Computed values

CaO3Sn [P4mm, tetragonal] | GW (G₀W₀@PBE) | calculated band gap: 3.55 eV; vs observed: CaO3Sn (orthorhombic perovskite): band gap = 4.4 eV
AlTi [P-6m2, hexagonal] | PBE | elastic constant C13: 67.94 GPa | elastic constant C33: 221.4 GPa | elastic constant C44: 71.83 GPa
Co3NiSi8 [C2/m, monoclinic], +1% equibiaxial strain in (001) | GFN1-xTB (tight binding) | energy relative to the unstrained cell: 1.375 meV/atom | mean in-plane stress, positive in tension: 1.528 GPa
trigonal Te [P3121, trigonal], uniaxially strained by +2.4% along [1-100] | MACE-MPA-0+D3(BJ) (machine-learned potential) (remark: doubtful: it relaxed to a cell whose proportions differ from the given one's by over 8%) | lowest optical phonon at the zone centre (negative if imaginary): 65.24 cm⁻¹